Ba2MnTiSe6 in P-3m1, no. 164 / r²SCAN+rVV10 / Mn–Se nearest-neighbor distance: 2.49 Å / Ti–Se nearest-neighbor distance: 2.55 Å / Ba–Se nearest-neighbor distance: 3.49 Å
C17H14N2O2 in P-1, no. 2 / HSE06 hybrid DFT / calculated smallest direct band-gap energy E_g,dir: 3.49 eV / calculated fundamental gap including spin–orbit effects: 3.46 eV
La2GdAuO6 in P-1, no. 2, 155Gd Mössbauer spectrum / r2SCAN meta-GGA / Gd Mössbauer isomer shift with respect to a source in SmPd3: 0.56 mm/s / electric quadrupole interaction parameter eQV_zz for gadolinium: 12.51 mm/s / principal EFG component V_zz at the Gd site: 28.4 ×10²¹ V/m² / EFG asymmetry parameter η at the Gd site: 0.20
LT-Mg2NiH4 / r2SCAN meta-GGA / energy above the ground-state hull: 0.0 meV atom⁻¹ / cohesive energy: 2.79 eV per atom / ρ: 2.77 g/cm3 [measured: density 2.685 g/cm³]
Al2SbAs in P-4m2 / r²SCAN+rVV10 / second-order elastic constant C11: 123 GPa / second-order elastic constant C12: 25.7 GPa / second-order elastic constant C13: 48.7 GPa / second-order elastic constant C33: 101 GPa / second-order elastic constant C44: 47.8 GPa / second-order elastic constant C66: 25.8 GPa
TbRhIn5 in P4/mmm, no. 123 / r2SCAN meta-GGA / width of the hyperbolic region: 0.00 eV / mean interband ε″ (800–2500 nm): 28
Mo4Ga20Te in I4/m / r2SCAN meta-GGA / mean Bader atomic volume of molybdenum: 16.4 Å^3 / mean Bader atomic volume of gallium: 17.3 Å^3 / mean Bader atomic volume of tellurium: 31.9 Å^3
Y2Zn2Al3 in Cmcm, no. 63 / r2SCAN meta-GGA / Drude plasma frequency: 3.32 eV / Fermi velocity v_F (rms): 5.18 ×10⁵ m/s / product of electrical resistivity ρ and carrier mean free path λ: 24.8 ×10⁻¹⁶ Ω m² / ω_p,min: 2.48 eV / largest intraband plasma frequency: 4.33 eV / resistivity–mean free path product along the best axis: 15.3 ×10⁻¹⁶ Ω m²